Calculated properties

r2SCAN-L run on orthorhombic CaGe5Pt2SiSr (Amm2) finished: density of states within about 0.4 eV of the Fermi energy = 0.327 states/eV per atom
DFT (r2SCAN) run on hexagonal GeMn3 (P6_3/mmc), Ag incorporated on the Ge sublattice (AgGe), substituted fraction x = 1/6 finished: density of states within about 0.4 eV of the Fermi energy = 0.740 states/eV per atom, spin polarisation near the Fermi level = -43.98 %, net magnetic moment of the simulation cell (spin only) = 66.3 μ_B, largest single-site spin moment (m_max) = 3.827 μ_B